Task: estimate the DFT (r2SCAN) result for Li<sub>2</sub>MnN<sub>2</sub> (#164) (uniaxial strain ∥ [1-100]: +0.75%).
Answer: lowest zone-center optical phonon frequency (negative if imaginary) 319.9 cm^-1